{"compound": "H2O2 on Rh(111) + 2.5 Me-amd/nm² precoverage", "system": "1.57 nm² cell, Me-amd: N,N'-dimethylacetamidinate", "method": "r2SCAN+rVV10//rev-vdW-DF2", "remark": "the same calculation in rev-vdW-DF2 missed its lab check on clean surfaces; the slab's lower magnetic state isn't used", "E_ads (negative if bound) [eV]": -0.97}